DFT results

At the DFT-LDA level, Pb₂K₂Se₅ (space group C2/c, monoclinic) shows an average distance from the Pb site to its 5 nearest neighbors of 3.023 Å.
At the DFT (PBE) level, NbLaPb₂O₆ (space group C2/m, monoclinic) shows an average distance from the Pb site to its 5 nearest neighbors of 2.603 Å.
According to DFT (PBEsol), WPbO₅ (space group Pm, monoclinic) has an average distance from the Pb site to its 5 nearest neighbors of 2.170 Å.